First-principles data

We ran DFT-r2SCAN on NaAg2TlSe2 (P-3m1) and found that its formation energy from the elements is -0.51 eV/atom.
When orthorhombic Ti₂WAl₃ (Cmmm) is calculated with DFT-HSE06 (remark: doubtful: it includes the strain energy of another functional's geometry), the formation energy from the elements is -0.32 eV/atom.
When orthorhombic FeCo₃Ni₂ (Amm2) is calculated with DFT-HSE06, the net magnetization is 1.70 μ_B/atom.
We ran EAM (force field) on orthorhombic Pt₃Cu₂Al (Cmmm) (remark: doubtful: it relaxed to a cell whose proportions differ from the given one's by over 8%; without LO-TO splitting) and found that its top zone-centre optical mode is 292 cm⁻¹.